{"compound": "fluorinated α-Al2O3(0001), with 15.3 F per nm²", "system": "ligand transfer F* + HI → I* + HF, which hands I to a top Al atom (originally bonded to 3 O and 3 F), 1.37 nm² cell", "method": "rev-vdW-DF2//r2SCAN+rVV10", "remark": "not checked against measurements", "adsorption energy before reaction (negative if bound) [eV]": -0.14, "reaction energy from the separated reactants to the separated products [eV]": 1.84, "energy of reaction from the isolated reactants to the adsorbed products, without desorption [eV]": 1.74, "energy change on desorption of the gaseous product [eV]": 0.11}
{"compound": "amorphous In-Ga-Zn oxide (In:Ga:Zn = 1:1:2)", "system": "O atom (bonded to 2 In, 1 Ga and 1 Zn; 3.85 Å from the defect) at interstitial H (charge -1; as H on metal; nearest metals Zn at 1.7 Å, Ga at 1.7 Å, Zn at 2.9 Å, Zn at 3.0 Å and In at 3.3 Å)", "method": "HSE06 on r2SCAN geometries", "remark": "such values missed their lab check; a learned potential made the glass; usually not the lowest form at this charge; includes a lasting rearrangement of the glass", "¹⁷O C_Q [MHz]": 3.08}
{"compound": "the gas-phase dissociation MoH(CO)5 → Mo(CO)5 + H", "method": "r2SCAN-D4//ωB97X-D3(BJ)", "remark": "not checked against measurements", "D_0 [eV]": 1.50}
{"compound": "bare TiN(100) versus amorphous Si3N4 with 4.3 NH2 and 4.3 NH per nm²", "system": "initial uptake of RuO4 after the inhibitor bis(dimethylamino)dimethylsilane (100 Pa; a full layer wherever it stays), precursor at 10 Pa", "method": "transition-state theory on rev-vdW-DF2//r2SCAN+rVV10 (no better than guessing on published processes)", "remark": "this method missed its lab check on sticking probabilities; first steps on ideal surfaces, not a film's selectivity; one patch of a glass that a learned potential made; the slab has a lower form; this approach missed its lab check on selectivity; uptake on TiN(100) may be too high", "log₁₀ of the uptake-rate ratio of TiN(100) to Si3N4 at 150 °C": 9.5, "log₁₀ of the uptake-rate ratio of TiN(100) to Si3N4 at 250 °C": 9.0}
{"compound": "the gas-phase dissociation CF3OCHF2⁻ (in loosely held pieces) → CF3O + CHF2⁻", "system": "parent molecule: difluoromethyl trifluoromethyl ether", "method": "ωB97M-V//ωB97X-D3(BJ)", "remark": "not checked against measurements", "dissociation energy (T = 0 K) [eV]": 4.19}
{"compound": "gas-phase reaction [Sn(OMe)4]2 → 2 Sn(OMe)4", "method": "a collision-limit estimate on ωB97M(2)//PBE0-D3(BJ)", "remark": "not checked against measurements", "log10 of an upper bound on the high-pressure rate constant in s⁻¹ at 200 °C": 4.1, "log10 of an upper bound on the high-pressure rate constant in s⁻¹ at 300 °C": 6.9, "log10 of an upper bound on the high-pressure rate constant in s⁻¹ at 400 °C": 8.8}
{"compound": "gas-phase reaction Si(NCO)4 + H2O → Si(NCO)3(OH) + HNCO", "method": "PBE0-D3(BJ)", "remark": "not checked against measurements; the barrier from the reactants' complex may be much higher", "enthalpy of activation at 298 K (one step, relative to separated reactants) [kJ/mol]": 99.0, "activation entropy at 298 K and 1 bar for a single step, relative to separated reactants [J/(mol K)]": -157}
{"compound": "a 5-atom Al cluster on Ru(0001)", "system": "unreacted with the surface", "method": "r2SCAN+rVV10", "remark": "this method missed its lab check", "energy of the heaped or upright form less the flat-lying form [eV]": 1.96}
{"compound": "hydroxylated (111)-oriented MgO slab with 13.1 bridged OH groups per nm²", "system": "C atom (in C6H6N; bonded to N and 2 C) of the adsorbed product of the step OH* + aniline → NHPh* + H2O, coverage = 1.09/nm2", "method": "r2SCAN ΔSCF on r2SCAN+rVV10 geometries", "remark": "not checked against measurements; the product may have lower forms", "C 1s core-level shift (CLS) referenced to C bonded to N and 2 C atoms in gas-phase PhNH2 [eV]": -2.92, "initial-state part of the C 1s shift (relative to C bonded to N and 2 C in gaseous aniline) [eV]": -1.77, "final-state (screening) part of the C 1s shift (relative to C bonded to N and 2 C in gaseous aniline) [eV]": -1.15}
{"compound": "Si(001) 2x1 (rest of the surface covered with Cl)", "system": "reaction Br* + H* → HBr(g) (recombinative desorption) at the two atoms of one dimer (Si-Br and Si-H), lateral cell size 2.36 nm²", "method": "transition-state theory on HSE06-D3(BJ)//r2SCAN+rVV10 with a ωB97M-V cluster correction", "remark": "r2SCAN+rVV10 missed its lab check on barriers; the products lie above the transition state; the saddle may be that of another motion", "log10 of the first-order rate constant for barrier crossing in 1/s at 400 °C": -5.3, "log10 of the first-order rate constant for barrier crossing in 1/s at 600 °C": -0.9, "log10 of the first-order rate constant for barrier crossing in 1/s at 800 °C": 1.9, "log10 of the first-order rate constant for barrier crossing in 1/s at 1000 °C": 3.8}
{"compound": "Ba-doped SrTiO3 perovskite (1 Ba replacing Sr per 4 f.u.)", "system": "(001) film at +2% biaxial strain, space group Pmm2, pseudocubic axes a ≤ b", "method": "r2SCAN+rVV10", "remark": "not checked against measurements; functionals give different space groups; for one orientation of the dopants; the cell is polar, so this may be a frozen ferroelectric's response; omits the quantum motion that keeps real SrTiO3 non-polar; includes local shifts around the defects", "polarization estimated from nominal ionic charges [μC/cm2]": 25.8}
{"compound": "oxidative reaction of H2O2 with the Si–H bond of Si(GeH3)(SiH3)(OH)–H (a molecular model of SiGe) in aqueous medium", "system": "1 M etchant, +3 explicit H2O, multi-step oxidation", "method": "ωB97M-V/SMD//B3LYP-D4", "remark": "this method missed its lab check", "ΔE_el(separated reactants → reactant complex) [kJ/mol]": -37.0, "E_el(TS1) − E_el(separated reactants) for Si–O bond formation with H transfer [kJ/mol]": 20.6, "electronic energy change on forming the intermediate adduct from the isolated reactants [kJ/mol]": 16.2, "electronic energy of the second transition state relative to the separated reactants (H-O forms, Si-H breaks, O-O breaks and H transfer) [kJ/mol]": 67.8, "electronic energy of the product complex relative to the isolated reactants [kJ/mol]": -482.4}
{"compound": "elementary step BBB* + * → B2* + B* on Ir(111)", "method": "r2SCAN+rVV10//rev-vdW-DF2", "remark": "the same calculation in rev-vdW-DF2 missed its lab check", "forward activation barrier from the adsorbed reactant [eV]": 0.68}
{"compound": "single O-for-Rh substitution 0.2 Å under the mixed Al–Rh termination of RhAl(110)", "system": "O shifts off the site during geometry optimization", "method": "r2SCAN+rVV10 on rescaled rev-vdW-DF2 geometries", "remark": "the same calculation in rev-vdW-DF2 missed its lab check on pure metals; metastable, as the impurity lies lower away from the site; reference state: run without spin, though it may be magnetic", "seg. energy (ref. like site at depth 4.3 Å, negative favors this site) [eV]": -1.30}
{"compound": "dehydrated surface of amorphous SiO2 bearing strained, exposed Si centers and 1.4 free OH groups per square nanometer", "system": "reaction Ru(tmm)(CO)3 → Ru(tmm)(CO)2* + CO (Ru(tmm)(CO)3 = tricarbonyl(trimethylenemethane)ruthenium) at a full inhibitor layer of aniline (bound by aniline → C6H6N* + H*; 1.4 per nm²), less one molecule per cell,, slab cell with a surface area of 1.45 nm²", "method": "r2SCAN+rVV10", "remark": "an unconfirmed saddle; one patch of a glass that a learned potential made; the slab has a lower form", "transition-state Ru–O distance (reacting atoms) [Å]": 2.58, "transition-state Ru–C distance (reacting atoms) [Å]": 2.60}
{"compound": "pseudomorphic Mo on Al(111)", "system": "1 monolayer", "method": "r2SCAN+rVV10", "work function [eV]": 5.50, "minimum first-layer–substrate Al distance [Å]": 2.70, "absolute value of the Hirshfeld-projected spin moment per atom, top layer [μB]": 0.00, "d-band center of the top layer relative to the Fermi level [eV]": -0.01}
{"compound": "non-crystalline HfO2 confined between the (001) faces of two TiN electrodes", "system": "O atom (bonded to 2 Hf at 2.00 Å and 1 Ti at 2.04 Å; 2.9 Å from the defect's centre; 2.0 Å into the amorphous HfO2 from the electrode's outer plane) at O on N's site (in the electrode's outer plane) in a stack", "method": "LAK ΔSCF on r2SCAN geometries", "remark": "atoms' shifts narrowly missed their lab check; one small model of the interface; the stack has a lower, rebuilt form; the shift's zero is unsure by a few tenths of an eV", "O 1s CLS vs. the mean BE 3–5.5 Å from the metal in defect-free a-HfO2 [eV]": -0.41}
{"compound": "neutral Ar atom interacting with a neutral Ca atom in vacuum", "system": "lowest-lying state found, classical elastic scattering, repulsive part of the interaction, vs. relative kinetic energy", "method": "scalar-relativistic LDA", "remark": "not checked against measurements", "transport cross section at 100 eV [Å²]": 3.65, "transport cross section at 300 eV [Å²]": 2.03, "transport cross section at 1000 eV [Å²]": 0.925, "transport cross section at 3000 eV [Å²]": 0.403}
{"compound": "oxygen vacancy near the a-Al2O3/a-SiO2 interface", "system": "a-Al2O3 side, 4.1 Å from interface 2, site with 3 Al nearest neighbors", "method": "hybrid DFT (HSE06)", "remark": "one site in one model; includes a wider rearrangement of the stack; the carrier is trapped on other atoms nearby; not converged with the cell's size; an unsure charge correction; a lower structure may be missing; this method missed its lab check", "spacing of the (q/q−1) and (q+1/q) charge transition levels, U_eff = ε(q/q−1) − ε(q+1/q), at q = +1 [eV]": -0.31}
{"compound": "AlN", "system": "silicon dopant on a nitrogen site (Si_{N})", "method": "DFT (r2SCAN)", "silicon Bader net charge at a total defect charge of +5 [e]": 1.69, "silicon Bader net charge at a total defect charge of +3 [e]": -0.18, "silicon Bader net charge at a total defect charge of +1 [e]": -1.69, "silicon Bader net charge at a total defect charge of -1 [e]": -2.86}
{"compound": "the aqueous equilibrium [Mg(H2O)6]²⁺ + C2H4O7P2⁴⁻ ⇌ [Mg(C2H4O7P2)(H2O)4]²⁻ + 2 H2O", "system": "ligand, in any protonation state: 1-hydroxyethane-1,1-diphosphonate", "method": "ωB97M-V/SMD//B3LYP-D4 with 12 explicit outer waters", "remark": "this method missed its lab check; the method's mean absolute error on like measurements is 1.8 log units", "log K for binding at 25 °C": 10.4, "Δ_rG° at 25 °C [kJ/mol]": -59.6}
{"compound": "amorphous In-Ga-Zn oxide (In:Ga:Zn = 2:3:1)", "system": "In atom (with a share of the trapped electrons; neighbours O at 2.19, 2.21, 2.35 and 2.39 Å; nearest metal Ga at 2.83 Å; 3.14 Å from the defect) at interstitial H (charge -1; as a hydroxyl; nearest metals Ga at 2.5 Å, Ga at 2.6 Å, Ga at 2.6 Å, In at 2.9 Å and In at 2.9 Å)", "method": "DFT (r2SCAN)", "remark": "not checked against measurements; a learned potential made the glass; it may ionize in a larger cell; metals trap two of the electrons, and in HSE06 such forms are almost never as stable as charge +1; without the cell's charged background, about 0.2 eV higher per unit of positive charge; with the core hole its sign may differ", "ΔE_B(In 1s, initial state) with respect to the pristine-film In average [eV]": 0.07, "ΔE_B(In 1s, initial state) with respect to the same site in the defect-free cell [eV]": -0.16}
{"compound": "rutile GeO2", "space_group": "P42/mnm, #136", "system": "titanium dopant on a germanium site (Ti_{Ge}), chemical potentials referenced to the elemental phases", "method": "r2SCAN with HSE06 band edges", "remark": "not checked against measurements", "E_form (E_F at midgap) [eV]": -4.16, "lowest-formation-energy charge state at midgap [e]": 0.00}
{"compound": "a shorted capacitor of wurtzite Al0.67Sc0.33N (0001) between Pt(111) electrodes", "system": "8 cation planes thick, ordered alloy with zigzag chains of the rarer cation, fcc Pt strained to fit the film, abrupt single-domain model, with 2/3 N added for each outermost cation at its top interface, polarized toward the top interface", "method": "spin-polarized r2SCAN+rVV10 on geometries relaxed without spin", "remark": "not checked against measurements; includes any change in the interface's reconstruction", "ΔE vs. the stoichiometric interface (ref. N2, 0 K, uncorrected) [eV per N added]": 0.54}
{"compound": "the gas-phase dissociative electron attachment e⁻ + IrF6 → IrF5⁻ + F", "method": "B2GP-PLYP-D3(BJ)//ωB97X-D3(BJ)", "remark": "not checked against measurements; includes a large, rough spin-orbit shift", "thermochemical reaction threshold ΔE(0 K) [eV]": -1.83}
{"compound": "dissociative electron attachment to gas-phase YFCl2 yielding YFCl⁻ + Cl", "method": "B2GP-PLYP-D3(BJ)//ωB97X-D3(BJ)", "remark": "not checked against measurements", "thermochemical reaction threshold ΔE(0 K) [eV]": 3.92}
{"compound": "organosilicate glass (SiCOH) with CH3/Si = 1/3 (Si30C10O55H30 model)", "system": "reaction Si-CH3 + H2O → Si-OH + CH4 of one molecule with one Si-CH3 bond, reactant complex at a single typical site: bond length 1.83 Å, Si under attack with 3 O and 1 C neighbors, departing C with 3 H and 1 Si neighbors at 110°, 111° and 111° to the bond", "method": "r2SCAN+rVV10", "remark": "the glass is a bond-switching model", "net atomic charge on the attacked Si (Bader) [e]": 3.15, "Bader charge on the leaving C atom [e]": -0.78, "atoms-in-molecules (AIM) net charge of the molecule's oxygen [e]": -1.23, "Bader charge q(H) of the transferred atom [e]": 0.60}
{"compound": "ZrSiO4", "space_group": "I41/amd", "system": "Al on Zr's site", "method": "DD-RSH-CAM", "remark": "this method missed its lab check", "(−/+) transition level above the valence band [eV]": 2.11, "(−/+) transition level below the conduction band [eV]": 5.86}
{"compound": "SiI2 adsorbed on Mo(111)", "method": "detailed balance with unit sticking on r2SCAN+rVV10//rev-vdW-DF2", "remark": "the same calculation in rev-vdW-DF2 missed its lab check on binding energies", "log10 k_des(200 °C) in s⁻¹": -30.5, "log10 k_des(300 °C) in s⁻¹": -22.2, "log10 k_des(400 °C) in s⁻¹": -16.5}
{"compound": "SiHBr3_ads → SiBr3_ads + H_ads on silicon-terminated TiSi2(111) with the C54 structure", "method": "RPBE//rev-vdW-DF2", "remark": "not checked against measurements", "energy change of the surface reaction, each species adsorbed on its own [eV]": -0.46}
{"compound": "zinc-blende SiC", "system": "hafnium dopant on a carbon site (Hf_{C}), chemical potentials referenced to the elemental phases", "method": "hybrid DFT (HSE06)", "remark": "a hybrid suits this metal reservoir poorly; not checked against measurements", "E_form (E_F at midgap) [eV]": 8.28, "lowest-formation-energy charge state at midgap [e]": 2, "E_form at the VBM (q = +4) [eV]": 5.77, "E_form at the VBM (q = +3) [eV]": 5.82, "E_form at the VBM (q = +2) [eV]": 6.05, "E_form at the VBM (q = +1) [eV]": 7.61}
{"compound": "ordered Sc0.125Al0.875N", "space_group": "Cm, #8", "system": "phosphorus dopant on an aluminum site (P_{Al}), alloy with ordered site occupancy, 2a crystallographic site with 4 adjacent nitrogen atoms, 1.91 Å away on average", "method": "G₀W₀@r2SCAN + r2SCAN relaxation energies", "remark": "a charge may not be stable; the host's gap may be too narrow; not converged with the cell's size; not checked against measurements", "acceptor ionization energy (−/0) [eV]": 4.80, "(2−/−) double acceptor level above the valence band [eV]": 4.75}